[GGA-PBEsol] hexagonal AlLiS₂ (space group P6₃/mmc, hexagonal): lowest optical phonon at the zone centre (negative if imaginary) = -161.2 cm⁻¹, mean electronic relative permittivity = 5.134, long-wavelength refractive index (mean over directions) = 2.266, birefringence (extraordinary less ordinary index) = -0.315
[r²SCAN] tetragonal Rh₃Nb₂V (space group P4/mmm, tetragonal), on the lattice of TaNb2Rh3: lowest optical phonon at the zone centre (negative if imaginary) = 69.78 cm⁻¹
[Tersoff (force field)] tetragonal GeSi₃ (space group I4̄2d, tetragonal), +3% uniaxial strain along [100]: lowest optical phonon at the zone centre (negative if imaginary) = 181.1 cm⁻¹
[HSE] monoclinic SrLiNaBr₄ (space group Cm, monoclinic), at 2 GPa: lowest optical phonon at the zone centre (negative if imaginary) = 24.15 cm⁻¹
[HSE] orthorhombic MgSiO₃ (space group Ibam, orthorhombic): lowest optical phonon at the zone centre (negative if imaginary) = 29.67 cm⁻¹
[HSE03] rhombohedral CrHf₂N (space group R3̄m, rhombohedral): lowest optical phonon at the zone centre (negative if imaginary) = 96.29 cm⁻¹
[rev-vdW-DF2] tetragonal InCrHf₂ (space group P4/mmm, tetragonal): lowest optical phonon at the zone centre (negative if imaginary) = 80.73 cm⁻¹
[rev-vdW-DF2] skippenite (Bi₂Se₂Te) (space group R3̄m, rhombohedral): lowest optical phonon at the zone centre (negative if imaginary) = 42.85 cm⁻¹, mean lattice thermal conductivity at 300 K = 1.775 W/(m K), lattice thermal conductivity across the c axis at 300 K = 2.183 W/(m K), lattice thermal conductivity along the c axis at 300 K = 0.959 W/(m K), mean lattice thermal conductivity at 300 K with a single isotope of each element = 1.784 W/(m K); vs expt.: thermal conductivity = 1.45 W/(m K) (n-type), thermal conductivity = 1.45 W/(m K) (n-type, conductivity 8.3e4 S/m)
[PET-OMAD-S+D3(BJ) (machine-learned potential)] rhombohedral Ga₅InBAs₇ (space group R3m, rhombohedral), +3% uniaxial strain along [0001]: lowest optical phonon at the zone centre (negative if imaginary) = 30.06 cm⁻¹
[HSE] orthorhombic Ni₂SrSi (space group Pmmn, orthorhombic): lowest optical phonon at the zone centre (negative if imaginary) = 70.60 cm⁻¹
[PET-OMat-S (machine-learned potential)] cubic AlOsMoLi (space group F4̄3m, cubic), -1.2% biaxial strain in the (001) plane: lowest optical phonon at the zone centre (negative if imaginary) = 183.8 cm⁻¹
[HSE] cubic SnAlAg (space group F4̄3m, cubic), on the lattice of PtAlSn: lowest optical phonon at the zone centre (negative if imaginary) = 184.7 cm⁻¹